compound; space group; case; functional; remark; result
Cd5HgSe3Te3; P3m1; neutral Te-site vacancy (site 3 of 3), 36-atom supercell, referenced to the pure elements; WC; doubtful: it includes the strain energy of another functional's geometry; defect formation energy 2.93 eV
Cs2BaCd2O4(010) slab; C2/m; thickness t = 4.0 Å; HSE06; -; "mean distance to the nearest neighbour 2.254 Å; distance between the film's outermost nuclei 2.888 Å; shortest distance between two atoms 2.030 Å"
LaRhSn3; I4mm; neutral Sn vacancy (9-fold site), 25-atom cell, from the pure elements; PBEsol; -; defect formation energy 1.76 eV
SrSeO4(001) slab; I4_1/a; thickness t = 12.1 Å; PBEsol; -; calculated smallest direct gap 3.624 eV
Ag2GeS2Te; Imm2; -; HSE06; -; calculated band gap 1.00 eV
L12 TiPd3; Pm-3m; Pt substituting for Ti, 1 in 8; HSE06; doubtful: the average over energy may be far from the value at the Fermi level itself, and can even change the other way; density of states within about 0.4 eV of the Fermi level 0.244 states/eV per atom
PdCu4In; F-43m; neutral H interstitial, 24-atom supercell, referenced to the pure elements; AM05; doubtful: it includes the strain energy of another functional's geometry; defect formation energy 0.12 eV
KTaO3; C2/m; Ge at the Ta position, 1 in every 6 substituted; optB88-vdW; doubtful: it includes the strain energy of another functional's geometry; substitution energy 7.56 eV
BaOs4Sb12 skutterudite; -; neutral Sb-on-Os antisite, supercell of 34 atoms; PBEsol; -; density of states within about 0.4 eV of the Fermi level 0.269 states/eV per atom
CaNb2Ir2; I4/mmm; neutral Nb-site vacancy, supercell of 25 atoms; PBEsol; -; density of states within about 0.4 eV of the Fermi level 0.576 states/eV per atom
CdZn2SeTe2; I-4m2; -; r2SCAN0; -; "calculated widest gap near the Fermi level 2.789 eV; calculated gap between filled and empty levels 2.789 eV"
TaPtS2Se2; Cm; -; BEEF-vdW; -; volume 23.0 Å³/atom
ordered CoSn0.5Ge0.5(001) slab; P2_1/c; thickness t = 8.1 Å; PBEsol; -; density of states within about 0.2 eV of the Fermi level 1.055 states/eV per atom
PtPdTe4; C2/m; -; HSE06; -; calculated band gap 0.00 eV
ordered GaP0.5Sb0.5; Cm; -; MACE-MPA-0+D3(BJ) (machine-learned potential); -; volume 24.0 Å³/atom
Zr3S2Se3Te; Cm; two-dimensional structure, 2L; r2SCAN; -; calculated smallest direct gap 0.367 eV
Rb3KZn2Ge2; Pm; neutral H interstitial, supercell of 32 atoms; AM05; doubtful; "net spin moment of the cell 0.248 μB; largest spin moment on one atom 0.010 μB"
TaPd9Ga2; P4/mmm; neutral Pd-site vacancy (site 4 of 4), supercell of 48 atoms; HSE06; doubtful: the cells may differ in a second way, such as a distortion that only some of them made, so their differences needn't come from the stated change; density of states within about 0.4 eV of the Fermi level 0.213 states/eV per atom
Pd2Au2Al(110) slab; I4/mmm; thickness t = 8.2 Å; mBEEF; -; work function 4.99 eV
La3Pt2CuIn3; P-62m; -; HSE06; doubtful: it includes the strain energy of another functional's geometry; energy of formation -0.94 eV/atom
Sc4FeCo3; I4/mmm; -; PET-OMat-S (machine-learned potential); -; lowest optical phonon at the zone centre (negative if imaginary) 135.2 cm⁻¹
Sc5GeS4(110) slab; I4/m; thickness t = 11.7 Å; WC; doubtful: it includes the strain energy of another functional's geometry; surface energy 0.98 J/m2
Sn4Bi2P(10-11) slab; R-3m; thickness t = 7.4 Å; vdW-DF-cx; -; surface energy 0.53 J/m2
Co2NiSi3; -; thin (11-20)-oriented layer, ≈8-Å-thick layer, film plane {110} in the underlying cubic frame, outermost Co exchanged for Pd; HSE06; -; density of states within about 0.2 eV of the Fermi level 0.220 states/eV per atom
Hf2TiInN; P4/mmm; neutral Hf-on-Ti antisite, 30-atom cell, from the pure elements; TM; -; defect formation energy 0.46 eV
Ti5Ta3N4; P4mm; Zr substituting for Ti (site 1 of 5), 1 in 20; r2SCAN+SOC; doubtful: it includes the strain energy of another functional's geometry; substitution energy 0.71 eV
MnCu3Te4; P-43m; neutral Cu-on-Mn antisite, supercell of 32 atoms; PBEsol; -; "mean outward shift of the defect site's first shell of neighbours 0.003 Å; largest shift of a host atom 0.069 Å"
V3Ru; Cmcm; -; PET-MAD-S 1.6 (machine-learned potential); -; energy of formation -0.31 eV/atom
Ag2TeS; Cmc21; (100) surface, 11.1 Å film; LDA; -; calculated smallest direct gap 0.432 eV
In3N2P; P1; Ge substituting for N (site 3 of 4), 1 in 8; PBEsol; doubtful; "net spin moment of the cell 0.197 μB; largest spin moment on one atom 0.077 μB"
MgRh4Se8(001) slab; F-43m; thickness t = 5.2 Å; PBEsol; -; calculated band gap 0.00 eV
La2YGaN; P4/mmm; neutral Ga-on-La antisite, 30-atom supercell, referenced to the pure elements; PBEsol; doubtful: the cell's symmetry or starting geometry may have kept it from a lower structure; defect formation energy 2.12 eV